gallium titanium selenide (GaTi4Se8) in R-3m, No. 166
functional: r²SCAN
mean Bader charge (Ga): 0.81 e
mean Bader charge (Ti): 1.68 e
mean Bader charge (Se): -0.94 e

NaCeIrH6 in F-43m
functional: r²SCAN
mean Bader charge (Na): 0.85 e
mean Bader charge (Ce): 1.75 e
mean Bader charge (Ir): -0.16 e
mean Bader charge (H): -0.41 e